DFT results

PBEsol on HSE06 geometries run on monoclinic HfO2 (space group #14), carbon substituting for oxygen paired with copper at an interstitial site, charge 0, spin 1/2, on the O site with 4 Hf at a mean 2.20 Å, about C1 symmetry, nucleus: Cu with 1 C at 1.87 Å, 2 O at 1.91 to 1.98 Å and 3 Hf at 2.59 to 2.72 Å, part of the defect, 1.87 Å from the atom with the most spin (remark: not checked against measurements; the sign means little, as η is near 1) finished: ⁶³Cu quadrupole coupling constant CQ = 36.8 MHz